First-principles data

Task: estimate the r2SCAN meta-GGA result for Sr2Pt3Au4 in Fmmm.
Answer: states at the Fermi level per eV per atom of its element (Sr 4d) 0.20, states at the Fermi level per eV per atom of its element (Pt 5d) 0.33 and states at the Fermi level per eV per atom of its element (Au 5d) 0.059